* C6H6ClN (space group P21/m): vdW-DF2 (remark: doubtful: it includes the strain energy of another functional's geometry) formation energy -0.2 eV atom⁻¹
* monoclinic Al2Ti2W (space group C2/m, monoclinic): rMS-RPBEl N(E) within ~0.2 eV of E_F 0.689 states/eV per atom
* cubic Au2Ge (space group Fm-3m, cubic), in the unit cell of Au2Si: BLYP bulk elastic modulus 104 GPa
* cubic BMg2Pd6 (space group Fm-3m, cubic): PET-MAD-S 1.6 (machine-learned potential) formation energy -0.6 eV atom⁻¹
* tetragonal CoFe5Ni2Pd2 (space group P4/mmm, tetragonal), (001)-plane biaxial strain: +1%: HISS computed bandgap 0.0 eV
* rhombohedral C2N2TaZr3 (space group R-3m, rhombohedral), (0001)-plane biaxial strain: -1%: DFT (r2SCAN) mean atomic volume 12 Å³ per atom
* rhombohedral MgO6Sc2Si (space group R-3, rhombohedral): hybrid DFT (HSE06) computed E_g^dir 6.564 eV, directional harmonic mean hole mass ⟨1/m_h*⟩⁻¹ 1.067 mₑ
* monoclinic Ag2LiS3SeV (space group Cm, monoclinic): hybrid DFT (HSE06) computed bandgap 1.7 eV